Formula & Space group & Theory & Perceptual lightness L* & CIELAB a* & CIE b* & C* (CIELAB color) \\
\hline
LaNiRhP2 & P4/nmm & r²SCAN & 76 & -2 & 6 & 6 \\
Mg-Ru-Rh-Sn compound Mg3RuRh2Sn3 & P-62m, No. 189 & r²SCAN & 78 & -4 & 16 & 17 \\
SrCa2Cu2 & Cmc21 & r2SCAN+rVV10 & 86 & -1 & 9 & 9 \\
barium titanium rhodium phosphide (BaTiRhP2) & I-4m2, No. 119 & r²SCAN & 70 & -10 & 2 & 10 \\
Y6InSi2Se3 & C2/m, No. 12 & r2SCAN+rVV10 & 68 & 1 & 5 & 6 \\
Mo2Ga2Al7 & C2/m & r²SCAN & 76 & -3 & 0.00 & 3 \\
calcium yttrium zirconium arsenide (CaY2ZrAs4) & P2/m, No. 10 & r²SCAN & 70 & -2 & 6 & 6 \\
Y-Pd-Al compound Y5Pd4Al & P4/mmm, No. 123 & r²SCAN & 76 & -4 & 9 & 10 \\